Calculated properties

| crystal | symmetry | system | functional | remark | result |
|---|---|---|---|---|---|
| FeCo3Ni8 | P-31m | (10-10) surface, 3.7 Å film | r2SCAN | - | D(E) averaged from about 0.2 eV below to about 0.2 eV above E_F 0.909 states/eV per atom; spin polarisation in the vicinity of the Fermi level -69.15 %; maximum spin magnetic moment on a single atom 3.057 μ_B |
| CuPt2 | - | (0001) film, about 13 Å thick, with Ni for the outermost Pt | r2SCAN | doubtful | D(E) averaged from about 0.2 eV below to about 0.2 eV above E_F 0.634 states/eV per atom |
| Cu5Pt4Co(0 0 1) surface | P-1 | 11.3 Å film | r2SCAN+rVV10 | - | D(E) averaged from about 0.2 eV below to about 0.2 eV above E_F 0.579 states/eV per atom; spin polarisation in the vicinity of the Fermi level -27.87 %; maximum spin magnetic moment on a single atom 2.265 μ_B |
| GaYGe(11-20) surface | P3m1 | 4.1 Å film | r2SCAN | - | D(E) averaged from about 0.2 eV below to about 0.2 eV above E_F 0.510 states/eV per atom |
| Nb2S(1 0 0) surface | P4/nmm | 8.3 Å film | r2SCAN | - | D(E) averaged from about 0.2 eV below to about 0.2 eV above E_F 0.605 states/eV per atom |
| AgMg3Sr4(1 1 0) surface | P4/mmm | 8.6 Å film | r2SCAN+rVV10 | - | D(E) averaged from about 0.2 eV below to about 0.2 eV above E_F 0.899 states/eV per atom |
| NiPdCo3(11-20) surface | R3m | 6.4 Å film | PBEsol | - | D(E) averaged from about 0.2 eV below to about 0.2 eV above E_F 1.143 states/eV per atom; spin polarisation in the vicinity of the Fermi level -70.10 %; maximum spin magnetic moment on a single atom 1.960 μ_B |
| RhCa2N2 | I4/mmm | - | HSE06 | - | D(E) averaged from about 0.2 eV below to about 0.2 eV above E_F 0.516 states/eV per atom |
| quaternary Heusler CrFeCoGe | F-43m | (110) surface, 4.0 Å film | PBEsol | doubtful | D(E) averaged from about 0.2 eV below to about 0.2 eV above E_F 1.138 states/eV per atom; spin polarisation in the vicinity of the Fermi level 46.49 %; maximum spin magnetic moment on a single atom 2.201 μ_B |
| CuCoRhIr(11-20) surface | P3m1 | 6.6 Å film | HSE06 | - | D(E) averaged from about 0.2 eV below to about 0.2 eV above E_F 0.254 states/eV per atom; spin polarisation in the vicinity of the Fermi level -2.21 %; maximum spin magnetic moment on a single atom 2.344 μ_B |
| Mg2MnNi3 | P63/mmc | (10-10) surface, 12.7 Å film | PBEsol | - | D(E) averaged from about 0.2 eV below to about 0.2 eV above E_F 0.708 states/eV per atom; spin polarisation in the vicinity of the Fermi level 9.44 %; maximum spin magnetic moment on a single atom 2.951 μ_B |
| Al8Cr(0 0 1) surface | I4/mmm | 7.8 Å film | r2SCAN+rVV10 | - | D(E) averaged from about 0.2 eV below to about 0.2 eV above E_F 0.439 states/eV per atom; maximum spin magnetic moment on a single atom 3.768 μ_B |
| Hf5C4N(1 0 0) surface | I4/m | 10.9 Å film | HSE06 | - | D(E) averaged from about 0.2 eV below to about 0.2 eV above E_F 0.099 states/eV per atom |
| In2AgSc3(1 1 0) surface | P4/mmm | 7.1 Å film | HISS | doubtful | D(E) averaged from about 0.2 eV below to about 0.2 eV above E_F 0.538 states/eV per atom |
| CuPt3Sc3Ge2(10-10) surface | P-62m | 17.0 Å film | r2SCAN | - | D(E) averaged from about 0.2 eV below to about 0.2 eV above E_F 0.525 states/eV per atom |
| ZrTi4Co | P4/mmm | (110) surface, 8.4 Å film | r2SCAN | doubtful | D(E) averaged from about 0.2 eV below to about 0.2 eV above E_F 0.920 states/eV per atom; spin polarisation in the vicinity of the Fermi level 5.13 %; maximum spin magnetic moment on a single atom 1.367 μ_B |